Simulation summary

Ti(CH3CH(CH2)O) adsorbed on Si/Ti-terminated C54-TiSi2(131) (axes a < b < c) by optB88-vdW//rev-vdW-DF2 (remark: the same calculation in rev-vdW-DF2 missed its lab check) -> formation energy taking Ti(s), CH4(g), H2O(g) and H2(g) as the reference states 0.26 eV
HfSiO4 (space group I41/amd), P on Si's site, net spin 0 μB at charge +1 and 1 μB at charge 0 by HISS (remark: one charge is never the lowest (negative U); from an extrapolated curve; such values missed their lab check) -> reorganization energy in charge state 0, from the optimized geometry of charge state +1 3.39 eV, S (q = 0, from the q = +1 geometry) 67
amorphous InGaZnO4 of low density (5.53 g/cm³), O atom (neighbours Ga at 1.80 Å (which has 3 O), Zn at 2.20 Å (5 O), In at 2.22 Å (5 O), In at 2.40 Å (6 O); 2.51 Å from the defect) at an O vacancy (charge +2; the missing O was bonded to 2 In, 1 Ga and 1 Zn; nearest metals Ga at 2.2 Å, In at 2.3 Å, In at 2.6 Å, Zn at 3.7 Å and Zn at 3.7 Å) by r2SCAN with a full core hole (remark: such values missed their lab check; a learned potential made the glass; includes a lasting rearrangement of the glass) -> change in oxygen K-edge X-ray absorption onset energy from that of the same atom without the defect -0.82 eV, O K-edge absorption centroid shift relative to the same atom without the defect -0.18 eV
a free-standing (001) film of 4 cation layers cut from monoclinic (P21/c) ZrO2, with 2 H2O taken up on each face per 27 Å² cell by one-shot HSE06 on r2SCAN+rVV10 orbitals and geometries (remark: not checked against measurements; sensitive to the arrangement of H) -> ionisation potential shift relative to the clean slab (measured from the bulk valence band maximum, averaged over the two faces) -1.26 eV
hydroxylated monoclinic HfO2(-111) with terminal and bridging OH densities of 2.3 and 2.3 nm⁻² respectively, band of the O-H stretch of OH bonded to Hf (one mode per cell) at the reacting site after the step (O)2HfCl2* + H2O → (O)2HfCl(OH)* + HCl (earlier: HfCl4 binds at O-H and loses Cl as HCl, then the grafted group loses Cl as HCl to another O-H), 1.3 nm² cell by r2SCAN+rVV10 (remark: not checked against measurements; the product may have lower forms) -> IR intensity per cell from the dynamic dipole normal to the surface 11 km/mol
bare Ru(0001), trihydrido(trimethylamine)aluminium adsorbed on a full inhibitor layer of aniline (bound by aniline → C6H6N* + ½ H2; 1.9 per nm²), 1.57 nm² cell, gas at 10 Pa by transition-state theory on optB88-vdW//r2SCAN+rVV10 (remark: not checked against measurements; with estimated vibrations) -> log10 θ_mol,eq (fractional, non-reactive) at 250 °C 0.0
Cu (space group #225), (111) cleavage through a layer of substitutional W on Cu sites, 4.52 W per nm² or 1 per 4 primitive cells of the plane, neutral cell, cut between atomic planes 2.06 Å apart by r²SCAN -> maximum local magnetic moment at a rigid opening of 0.25 Å 0.90 μ_B, maximum local magnetic moment at a rigid opening of 0.45 Å 0.98 μ_B, maximum local magnetic moment at a rigid opening of 0.49 Å 0.99 μ_B, maximum local magnetic moment at a rigid opening of 0.65 Å 1.03 μ_B, maximum local magnetic moment at a rigid opening of 0.9 Å 1.09 μ_B, maximum local magnetic moment at a rigid opening of 1.4 Å 1.22 μ_B
free pair of neutral neon and silicon atoms, lowest electronic state found, spin-unrestricted by scalar-relativistic r2SCAN -> ⟨S**2⟩ at r = 1.4 Å 2.02, ⟨S**2⟩ at r = 1.5 Å 2.02, ⟨S**2⟩ at r = 1.6 Å 2.02, ⟨S**2⟩ at r = 1.8 Å 2.02, ⟨S**2⟩ at r = 2 Å 2.02, ⟨S**2⟩ at r = 2.2 Å 2.01
a-SiO2 with 4.1 OH/nm², reaction O-H* + Si(OMe)4 → O-Si(OMe)3* + MeOH (first ligand exchange), 1.45 nm² cell by RPBE//r2SCAN+rVV10 (remark: not checked against measurements; one patch of a glass that a learned potential made) -> ΔE_ads before reaction (negative if bound) -0.13 eV, reaction energy with both reactants and products at infinite separation 0.05 eV, reaction energy from separated reactants to separated products, best site found -0.18 eV, reaction energy to the adsorbed product state, referenced to the separated reactants, before desorption 0.13 eV, desorption energy of the gaseous product -0.08 eV
fragmentation of gaseous SnS2⁺ to SnS⁺ and a neutral S atom by ωB97M-V//ωB97X-D3(BJ) (remark: not checked against measurements) -> 0 K dissociation energy 1.79 eV
Cl on O's site in amorphous In-Zn oxide (In:Zn = 2:1), at an O site originally bonded to In at 2.10 Å, In at 2.18 Å, In at 2.26 Å, In at 2.26 Å by HSE06 (relaxed in HSE06) (remark: a learned potential made the glass; not checked against measurements; one site in one model) -> incorporation energy of ½Cl2 into the O vacancy (initial charge 0, final charge +1, Fermi energy at the CBM, negative if exothermic) -2.40 eV, incorporation energy of ½Cl2 into the O vacancy (initial charge +2, final charge +1, Fermi energy at the CBM, negative if exothermic) -1.70 eV
cubic AlP, substitutional Sn impurity at the P site, charge -1, no free-carrier scattering, 1e20 defects/cm³ by r2SCAN + T-matrix and Boltzmann transport (remark: this method missed its lab check on dopants that give free carriers; the defect's scattering is probably a little low) -> κ_L (300 K, boundary MFP 20 nm) 10.5 W/m-K, κ_L (300 K, boundary MFP 100 nm) 19.8 W/m-K, κ_L (300 K, boundary MFP 1000 nm) 30.2 W/m-K
gaseous CoCp(CO)(PH3) by ωB97M-V//PBE0-D3(BJ) -> ground-state spin multiplicity, M = 2S + 1 1
C2H4 adsorbed on single-layer MoS2 without a substrate, coverage 0.72 per nm², intact by rev-vdW-DF2//r2SCAN+rVV10 (remark: not checked against measurements) -> E_slab+ads − E_slab − E_ads,free -0.19 eV
free pair of neutral helium and lutetium atoms, lowest electronic state found by scalar-relativistic r2SCAN -> highest occupied orbital eigenvalue ε_H at 2.4 Å -2.70 eV, highest occupied orbital eigenvalue ε_H at 2.6 Å -2.66 eV, highest occupied orbital eigenvalue ε_H at 2.8 Å -2.63 eV, highest occupied orbital eigenvalue ε_H at 3 Å -2.61 eV, highest occupied orbital eigenvalue ε_H at 3.25 Å -2.61 eV
wurtzite-type ZnO, (0001) film at -1% biaxial strain, lowest unconstrained path found for polarization reversal in 48 formula units by r²SCAN (remark: not checked against measurements) -> transition-state energy for polarization switching, relative to the initial polar state 68.5 meV per formula unit
the gas-phase dissociative ionization e⁻ + ScOF → ScF⁺ + O + 2 e⁻ by CCSD(T)//ωB97X-D3(BJ) (remark: not checked against measurements; a large triples correction) -> thermodynamic threshold energy at 0 K 13.43 eV
CH3C(O)CHCCH2(ads) on Mo(321) by detailed balance with unit sticking on rev-vdW-DF2 (remark: this method missed its lab check on binding energies) -> log₁₀ of the desorption rate coefficient in s⁻¹ at 200 °C -29.5, log₁₀ of the desorption rate coefficient in s⁻¹ at 300 °C -20.8, log₁₀ of the desorption rate coefficient in s⁻¹ at 400 °C -14.8
the second intermediate in the aqueous cleavage of the Si-N bond of Si(NH2)3-NHCH3 (a cluster model of SiCN) by HF with H3O⁺, 3 further explicit waters, etchant at 1 mol/L, its parts already together, associative path; at this point: adduct by ωB97M-V/SMD//B3LYP-D4 -> Wiberg bond order (WBO) of the silicon–nitrogen bond to the leaving group 0.46, IAO charge on the central Si atom 1.73 e, IAO atomic charge on the departing N atom -0.62 e, Wiberg bond order of the new Si–O bond 0.64
La2Te5 (lanthanum telluride) (space group #63), r2SCAN structure, axes a < c < b by r2SCAN + SOC + Boltzmann transport with a constant relaxation time (remark: the same calculation in r2SCAN missed its lab check on Hall coefficients for a constant mean free path; without dispersion, so weakly bound layers or chains may lie too far apart; the mean Hall coefficient's sign depends on the scattering that is assumed; may not be converged; so anisotropic that a polycrystal's value can lie far from the mean; numerically unsure, as it hardly conducts in one direction) -> ordinary Hall coefficient R_0 at 295 K in a weak field parallel to a (negative for electron-like carriers) -40.4 ×10⁻¹⁰ m³/C, initial slope dρ_H/dB of the ordinary Hall resistivity for B ∥ b at 295 K (negative if electron-like) 0.642 ×10⁻¹⁰ m³/C, initial slope dρ_H/dB of the ordinary Hall resistivity at 295 K for B ∥ c (negative if electron-like) -25.8 ×10⁻¹⁰ m³/C, direction-averaged ordinary low-field Hall coefficient R_H at 295 K (negative for electrons) -21.9 ×10⁻¹⁰ m³/C
an isolated pair of neutral Br and Mo atoms, lowest electronic state found, relative to the separate atoms by scalar-relativistic r2SCAN (remark: not checked against measurements) -> interatomic potential at 0.3 Å 9214.1 eV, interatomic potential at 0.35 Å 6143.2 eV, interatomic potential at 0.4 Å 4288.6 eV, interatomic potential at 0.45 Å 3123.0 eV, interatomic potential at 0.5 Å 2245.6 eV, interatomic potential at 0.6 Å 1201.7 eV
Ta6 cluster adsorbed on monolayer WS2, lowest form found, unreacted with the surface by rev-vdW-DF2 (remark: the same calculation in r2SCAN+rVV10 missed its lab check; a much lower form may have been missed; rests on an intact structure that is metastable against reacting with the surface) -> reaction energy for dissociation into adsorbed fragments of 4 and 2 atoms 6.15 eV
zinc-blende SiGe (space group #216), B in an interstitial position, an ordered alloy, charge +1, atom: Si with 1 B at 2.02 Å, 3 Si at 2.56 to 2.57 Å and 3 Ge at 2.58 Å, part of the defect by r2SCAN ΔSCF (remark: such values missed their lab check; one k-point can split like atoms by about 0.3 eV; the frozen core may make Si's shifts 10 to 20% too large) -> Si 2p BE shift vs. pristine crystal 1.09 eV, Si 2p BE shift due to initial-state effects, relative to the perfect lattice 0.97 eV, final-state relaxation contribution to the Si 2p BE shift from the perfect-lattice value 0.12 eV
(110) face of tungsten with one tantalum atom incorporated substitutionally in its first atomic layer by rev-vdW-DF2 (remark: this method missed its lab check on pure metals) -> substitutional energy of Ta at the W site (μ_Ta and μ_W from the pure solids) -0.66 eV, solute segregation energy (zero at the corresponding site 4.4 Å deep, negative where this site is more stable) -0.17 eV